{"formula": "Ru-Ni-Ag-Al compound Ru2NiAgAl6", "sg": "C2", "case": "mercury incorporated on the aluminum sublattice (Hg_{Al}) (site 4 of 6), site fraction 1/18", "xc": "BEEF-vdW", "remark": "doubtful: it includes the strain energy of another functional's geometry", "substitutional energy [eV]": 2.2}
{"formula": "cadmium indium oxide CdIn2O4", "sg": "I41/amd", "case": "niobium incorporated on the indium sublattice (Nb_{In}), site fraction 1/8", "xc": "r2SCAN", "remark": "doubtful: the moment doesn't fit the electron count, so bands are partly filled on this k-mesh", "calculated largest Eg near the Fermi energy [eV]": 1.677, "calculated E_LUMO − E_HOMO [eV]": 0.000}
{"formula": "InAlGa3BP6", "sg": "Cm", "xc": "r2SCAN", "formation energy per atom [eV/atom]": -0.4}
{"formula": "Ta-Ru-In compound TaRu2In", "sg": "P4/mmm", "case": "(110) slab, slab thickness = 6.7 Å", "xc": "HSEsol", "work function Φ [eV]": 4.9}
{"formula": "Li-Mn-Pt-Sn compound LiMnPt2Sn2", "sg": "P-4m2", "xc": "HSE06", "electronic DOS in a window of about ±0.4 eV centered on the Fermi energy [states/eV per atom]": 0.415, "spin polarisation in the vicinity of the Fermi level [%]": -8.10, "maximum local spin moment [μ_B]": 4.444}
{"formula": "CoPt5", "sg": "P-62m", "case": "(10-10) surface, 12.3 Å film", "xc": "r2SCAN", "maximum local spin moment [μ_B]": 2.377}
{"formula": "Mg-Pd-Zn compound MgPd5Zn2", "sg": "I4/mmm", "case": "neutral palladium vacancy (V_{Pd}) (13-fold site), pure-element reservoirs, 32-atom supercell", "xc": "HSE06", "remark": "doubtful: it includes the strain energy of another functional's geometry", "defect formation energy [eV]": 1.7}
{"formula": "mercury zinc telluride HgZn2Te3", "sg": "Imm2", "xc": "PBEsol", "lowest zone-center optical phonon frequency (negative if imaginary) [cm⁻¹]": 30.91}
{"formula": "wurtz-stannite AgCd2GaS4", "case": "gold incorporated on the silver sublattice (Au_{Ag}), site fraction 1/4", "xc": "HSE06", "substitutional energy [eV]": 0.7}
{"formula": "Cu3Co", "sg": "R-3m", "xc": "PBEsol", "electronic DOS in a window of about ±0.4 eV centered on the Fermi energy [states/eV per atom]": 1.248, "spin polarisation in the vicinity of the Fermi level [%]": -68.38, "maximum local spin moment [μ_B]": 1.307}
{"formula": "half-Heusler MgNiSb", "case": "silver incorporated on the magnesium sublattice (Ag_{Mg}), site fraction 1/8", "xc": "HSEsol", "electronic DOS in a window of about ±0.4 eV centered on the Fermi energy [states/eV per atom]": 0.362}
{"formula": "Hf-In compound Hf5In3", "sg": "P4/mmm", "case": "(110) slab, slab thickness = 6.5 Å", "xc": "r2SCAN", "work function Φ [eV]": 4.0}
{"formula": "ScMnRuSi2", "sg": "I-4m2", "case": "(100) surface, 5.8 Å film", "xc": "HSEsol", "electronic DOS in a window of about ±0.2 eV centered on the Fermi energy [states/eV per atom]": 0.277, "spin polarisation in the vicinity of the Fermi level [%]": 3.45, "maximum local spin moment [μ_B]": 3.971}
{"formula": "FeCoNi2B2", "sg": "Cm", "case": "Mn substituting for Co, 1 in 6", "xc": "HSE06", "electronic DOS in a window of about ±0.4 eV centered on the Fermi energy [states/eV per atom]": 0.229, "spin polarisation in the vicinity of the Fermi level [%]": -1.02, "net magnetic moment of the simulation cell (spin only) [μ_B]": 32.41, "maximum local spin moment [μ_B]": 3.604}
{"formula": "VW2GeSi5", "sg": "I4mm", "case": "(110) slab, slab thickness = 9.0 Å", "xc": "HSE06", "remark": "doubtful: it includes the strain energy of another functional's geometry", "surface energy per unit area [J/m^2]": 2.4}
{"formula": "Ca8PN4", "sg": "F-43m", "xc": "vdW-DF-C09", "electronic DOS in a window of about ±0.4 eV centered on the Fermi energy [states/eV per atom]": 0.197}